Calculated properties

An ordered monolayer of the alkyne C6H10 (R-C≡CH → RCC* + ½ H2, R = butyl) on bare Cu(111) (5.21 molecules per nm², 2 per cell) was studied in r²SCAN+rVV10 on rev-vdW-DF2 geometries (remark: this kind of calculation missed its lab check; such changes were mostly too negative), where its overlayer-induced change in work function ΔW equals -2.10 eV.